1. Sc-Pt compound ScPt (space group R-3m): DFT (r2SCAN) density 10.30 g/cm³, energy above competing phases 313 meV/atom, cohesive energy 5.86 eV/atom, states at Fermi level 0.52 per eV per atom
2. barium gallium molybdenum sulfide BaGa2MoS6 (space group P1): DFT (r2SCAN) density 3.70 g/cm³, energy above competing phases 53 meV/atom, cohesive energy 4.33 eV/atom
3. nickel niobium fluoride NiNbF8 (space group R3): r2SCAN+U+rVV10 density 4.05 g/cm³, energy above competing phases 35 meV/atom, states at Fermi level 0.33 per eV per atom
4. W-Os compound WOs (space group P-6m2): DFT (r2SCAN) density 20.78 g/cm³, cohesive energy 7.91 eV/atom, states at Fermi level 0.702 per eV per atom
5. Mn-Fe-Pd compound Mn3Fe4Pd (space group Fmmm): DFT (r2SCAN) density 7.66 g/cm³, energy above competing phases 197 meV/atom, cohesive energy 3.99 eV/atom, states at Fermi level 0.58 per eV per atom
6. lanthanum gold ruthenium oxide LaAuRuO4 (space group Pmc21): r2SCAN+U density 8.62 g/cm³, energy above competing phases 52 meV/atom, states at Fermi level 0.03 per eV per atom
7. CuAuSe2 (space group C2/m): r2SCAN+rVV10 density 8.84 g/cm³, cohesive energy 3.44 eV/atom, states at Fermi level 0.265 per eV per atom
8. Ca2LaAgFe4O12 (space group R32): DFT (r2SCAN) density 5.69 g/cm³, cohesive energy 5.23 eV/atom, states at Fermi level 0.166 per eV per atom
9. titanium manganese iron antimonide Ti2Mn2FeSb (space group P-3m1): DFT (r2SCAN) density 7.01 g/cm³, cohesive energy 4.03 eV/atom, states at Fermi level 0.51 per eV per atom
10. gallium niobium tungsten sulfide GaNbWS5 (space group P1): r2SCAN+rVV10 density 5.39 g/cm³, energy above competing phases 41 meV/atom
11. NiGaSbS4 (space group P-42m): r2SCAN+rVV10 density 3.82 g/cm³, energy above competing phases 349 meV/atom, cohesive energy 3.50 eV/atom, states at Fermi level 0.33 per eV per atom
12. LiCuAl2S4 (space group I-4): DFT (r2SCAN) density 2.77 g/cm³, cohesive energy 4.28 eV/atom
13. zinc platinum oxide Zn3PtO5 (space group P-1): DFT (r2SCAN) density 6.91 g/cm³, energy above competing phases 150 meV/atom, cohesive energy 3.87 eV/atom
14. barium zinc nitride Ba3Zn3N4 (space group C2/m): DFT (r2SCAN) density 4.86 g/cm³, energy above competing phases 182 meV/atom, cohesive energy 3.33 eV/atom
15. phosphorus monoxide (space group P-1): r2SCAN+rVV10 density 2.57 g/cm³, energy above competing phases 40 meV/atom, cohesive energy 4.67 eV/atom
16. Hf-Ta-W compound HfTa2W4 (space group R-3m): DFT-PBEsol density 17.22 g/cm³, states at Fermi level 0.45 per eV per atom
17. molybdenum germanide Mo8Ge (space group R-3), ISPIN = 1: DFT (r2SCAN) density 10.03 g/cm³, cohesive energy 5.44 eV/atom, states at Fermi level 0.584 per eV per atom
18. Mg-Hf-V compound Mg2HfV (space group P4/nmm): DFT (r2SCAN) density 5.74 g/cm³, energy above competing phases 14 meV/atom, cohesive energy 3.60 eV/atom, states at Fermi level 0.63 per eV per atom
19. Sr-Ni-Ag compound SrNiAg (space group P21/m): DFT (r2SCAN) density 5.83 g/cm³, energy above competing phases 61 meV/atom, cohesive energy 3.24 eV/atom, states at Fermi level 0.64 per eV per atom
20. ScBe4Al (space group F-43m): DFT (r2SCAN) density 2.58 g/cm³, cohesive energy 3.83 eV/atom, states at Fermi level 0.317 per eV per atom
21. CsCuTe3 (space group C2/c): r2SCAN+rVV10 density 5.46 g/cm³, energy above competing phases 60 meV/atom, cohesive energy 2.92 eV/atom
22. Ti2GeO2 (space group Cmcm): DFT (r2SCAN) density 5.17 g/cm³, energy above competing phases 197 meV/atom, cohesive energy 5.88 eV/atom, states at Fermi level 0.54 per eV per atom
23. sodium molybdenum rhenium oxide NaMoRe2O6 (space group P-1): DFT (r2SCAN) density 8.33 g/cm³, energy above competing phases 52 meV/atom
24. SiB5C (space group C2/m): DFT (r2SCAN) density 2.54 g/cm³, energy above competing phases 107 meV/atom, cohesive energy 6.18 eV/atom